Crystal, Symmetry, Case, Theory, Remark, Result
cubic molybdenum, "Im-3m, cubic", "Ar_Mo at a ⟨100⟩-type edge dislocation, slip vector ⟨100⟩ on (011), line sense along ⟨011⟩, one defect per 8.9 Å of dislocation length", DFT-PBEsol, the same calculation in r2SCAN missed its lab check in other metals, "segregation energy to the dislocation, sign chosen so that positive means attraction 3.05 eV"
cubic iridium, "Fm-3m, cubic", "randomly distributed substitutional Mg on Ir sites, 12.0 defects per 100 lattice sites", DFT-PBEsol, -, Fermi-level DOS per atom 0.86 states/(eV atom)
zircon-type ZrSiO4, -, "O vacancy adjacent to P replacing Si, Q = 0, S = 1/2, point group ~Cs", r²SCAN on HSE06 geometries, -, N↑ − N↓ summed over all O atoms 0.22 electrons; N↑ − N↓ summed over all P atoms 0.10 electrons; N↑ − N↓ summed over all Si atoms 0.01 electrons; N↑ − N↓ summed over all Zr atoms 0.66 electrons
clean anatase-TiO2(101) slab, -, "Ta atom (in C8H24N4Ta; bonded to 4 N, and to 3 O of the surface) of the adsorbed product of the step Ta(NMe2)5 → Ta(NMe2)4* + NMe2*, at a coverage of 0.86/nm²", PBEsol ΔSCF on r²SCAN+rVV10 geometries, "its lab check passed, but had no case like this; its calibration, in a metal, may not carry over; the product may have lower forms; less sure for a transition metal in a compound", BE(Ta 4f7/2) relative to E_vac of the surface prior to adsorption (single-line experimental calibration) 31.01 eV
monoclinic zirconium oxide, -, "Ga replacing Zr adjacent to Ga replacing Zr, charge -2, atom: Ga with 5 O at 1.92 to 2.06 Å, part of the defect", r²SCAN ΔSCF, "such values missed their lab check, which had only other elements", Ga 2p binding energy minus that of gallium substituting for zirconium in charge state -1 -0.11 eV; initial-state contribution to the Ga 2p core-level shift relative to substitutional Ga on the Zr site in charge state -1 -0.11 eV; core-hole screening contribution to the Ga 2p binding-energy shift with respect to substitutional Ga_Zr with charge -1 0.00 eV
initially clean W(110) surface with F at a coverage of 3.5 × 10¹⁴ cm⁻², -, "recoil ejection of WF from the surface, WF with its shared ligands kicked outward normal to the surface, its W bonded to 10 surface W atoms and its F atoms making 1 bonds to surface W, W 1.57 Å under the uppermost atom, 0.85 nm², 0 K, one run at 11.69 eV recoil", r²SCAN molecular dynamics, -, net spin moment inside the atomic spheres of the WF at 16.15 fs 0.00 μB; net spin moment inside the atomic spheres of the WF at 33.42 fs 0.00 μB; net spin moment inside the atomic spheres of the WF at 49.95 fs 0.00 μB; net spin moment inside the atomic spheres of the WF at 72.26 fs 2.46 μB; net spin moment inside the atomic spheres of the WF at 96.81 fs 2.92 μB; net spin moment inside the atomic spheres of the WF at 131.26 fs 3.56 μB
cubic Y2O3, Ia-3, "Al on Y's site next to F on O's site, in its lowest form at each charge", DFT-HSE06, the supercell may bias an open shell's anisotropy; not checked against measurements, "(+1/0) charge transition level above the VBM at -1.5% hydrostatic volume change 5.042 eV; thermodynamic transition level +1/0 above the valence band edge for -2% biaxial strain on (001), in the most stable defect orientation 5.033 eV; thermodynamic transition level (+1/0) relative to the valence band maximum, uniaxial stress along [110] giving -1% strain, energetically preferred orientation 4.999 eV; thermodynamic transition level (+1/0) relative to the valence band maximum, uniaxial stress along [110] giving +1% strain, energetically preferred orientation 4.989 eV"
monoclinic hafnium dioxide, "P21/c, monoclinic", "Y replacing Hf adjacent to Ti replacing Hf, charge 0, spin 1/2, about C1 symmetry, nucleus: Ti with 6 O at 1.84 to 2.15 Å, part of the defect, 2.79 Å from the atom with the most spin", DD-PBE0 on HSE06 geometries, "not checked against measurements; a lower, rearranged state exists", quadrupole coupling constant eQV_zz/h for titanium-47 -16.1 MHz